When C on N's site in wurtzite AlN (space group P63mc) (charge 0, spin 1/2, about Cs symmetry, nucleus: Al with 3 N at 1.87 to 1.92 Å and 1 C at 1.95 Å, 1.95 Å from the atom with the most spin, mean of 2 alike) is calculated with HSE06 hybrid DFT (remark: the isotropic part lacks core polarization), the ²⁷Al isotropic hyperfine coupling constant is -6.18 MHz and the axial hyperfine coupling constant b of ²⁷Al with A∥ = a + 2b is 5.63 MHz.
We ran ωB97X-D3(BJ) on gaseous MoF3Cl3 (name: trichlorotrifluoromolybdenum) and found that its zero-point vibrational energy (ZPVE) is 0.310 eV, its lowest harmonic vibrational wavenumber is 80 cm-1 and its largest harmonic wavenumber is 727 cm-1.
We ran RPBE on diffusion of the Al self-interstitial in bulk NiAl (remark: the same calculation in r2SCAN missed its lab check; the defect's lowest form includes an antisite, and might come apart) and found that its migration activation energy is 0.29 eV.
When the gas-phase dissociation Al(tBu) → Al + tBu is calculated with PBE0-D3(BJ)//ωB97X-D3(BJ) (remark: not checked against measurements), the 0 K bond dissociation energy is 2.29 eV.
We ran r²SCAN+rVV10 on Ga-doped zinc-blende Al₀.₇₅Sc₀.₂₅N (16.7% of cations replaced) (no applied stress, one SQS realization with cell contents Al₂₈Sc₁₂Ga₈N₄₈) (remark: the same calculation in HSE06 missed its lab check) and found that its theoretical energy band gap (counting any defect levels) is 3.42 eV.
When an isolated [110] wire in vacuum, 0.61 nm in diameter, of Co (space group No. 225) (periodic cell containing 7 atoms) is calculated with DFT (PBEsol) (remark: not checked against measurements), the excess energy with respect to bulk at 0 K is 1.290 eV/atom and the excess energy per unit nominal surface area at 0 K is 3.06 J/m².
When an extra Ga atom in borosilicate glass with four B to 15 Si (charge +3, Fermi level at mid-gap, mean over cells' lowest sites) is calculated with DD-PBE0 on r²SCAN geometries (remark: not checked against measurements; the glass is a bond-switching model), the dissolution energy with respect to a free Ga atom is 2.96 eV.
We ran r²SCAN+rVV10 on the reaction [C4H9O3P]H* + MoCl5 → [C4H9O3P]MoCl4* + HCl at a full inhibitor layer of butylphosphonic acid (bound by BuPO3H2 → PC4H10O3* + ½ H2; 5.9 per nm²), less one molecule per cell, on clean Mo(110) (1.54 nm² periodic slab model) (remark: not checked against measurements; from a constrained structure, not a true saddle; the adsorbed precursor is ionized, so this holds only at about one per cell; the reference layer relaxed to a lower form) and found that its energy barrier with respect to the adsorbed state is 2.51 eV.
We ran r²SCAN+rVV10 on the band of the antisymmetric C-H stretch of CH3 bonded to C (6 modes per cell) at the reacting site after the step Hf(NEtMe)4 → Hf(NEtMe)3* + NEtMe* on bare β-Si3N4(0001) (1.5 nm² cell) (remark: such values missed their lab check in r2SCAN+rVV10; the product may have lower forms) and found that its harmonic vibrational frequency of the band's lowest mode is 3072 cm-1, its harmonic frequency ω of the band's highest-frequency mode is 3138 cm-1, its band position in the harmonic approximation with the electric vector perpendicular to the surface is 3096 cm-1 and its ν̃_harm for in-plane polarised light is 3081 cm-1.
We ran r2SCAN meta-GGA on a La substitutional on Ce in fluorite CeO₂ and found that its number of unpaired electrons per defect of charge 0 is 1 and its number of unpaired electrons per defect of charge -1 is 0.0.
When gaseous NiCl2 (name: nickel dichloride) is calculated with ωB97M-V without VV10//ωB97X-D3(BJ), the permanent dipole moment is 0.00 D.
When Ca_Al at the 180° (101̄0) domain wall in wurtzite AlN (zigzag-type IDB*, defect charge state -1, defect coverage of one per 93 Å² of wall, planar wall displacement) is calculated with LDA on r²SCAN+rVV10 geometries (remark: not checked against measurements; uncorrected for its images' field, which can attract the wall), the easier-direction activation barrier for a domain-wall step across the defect is 3.000 eV, the energy barrier for the domain wall to step through the defect in the harder direction is 3.317 eV, the overall energy barrier for the domain wall to pass the defect, easier direction is 3.271 eV and the largest overall uphill energy for the domain wall to get past the defect, harder of the two directions is 3.317 eV.
We ran rev-vdW-DF2 on Ir(PF₃)₃* → Ir(PF₃)₂* + PF₃* on Ir(111) (remark: this method missed its lab check; no saddle, as the path falls straight to the products) and found that its E_max(proposed path) − E(adsorbed reactant) is 0.12 eV.
When an O atom (bonded to 4 In at 2.10 to 2.21 Å) (the lower in coupling of 2 such) in a-In₂O₃ (defect-free, melt-quenched sample 4) is calculated with HSE06 on r²SCAN geometries (remark: such values missed their lab check; a learned potential made the glass), the C_Q(¹⁷O) is -2.03 MHz.
When a C atom (bonded to 3 H and C) of intact adsorbed acetic acid on bare Ru(0001) (coverage 0.99 per nm²) is calculated with r²SCAN on r²SCAN+rVV10 geometries, the ground-state Bader charge of C is 0.07 e.
We ran HSE06 hybrid DFT on a Sb-vacancy complex in c-Si (charge 0, spin 1/2, about Cs symmetry, nucleus: Si with 4 Si at 2.36 Å, 3.83 Å from the atom with the most spin) (remark: the ground state is unsure) and found that its spin density integrated over the atom's Voronoi cell is 0.038 electrons, its s-projected spin magnetization within the atom's PAW sphere is 0.003 electrons, its p-orbital spin population in the atom's PAW sphere is 0.014 electrons and its atomic d spin population ρd (PAW sphere) is 0.001 electrons.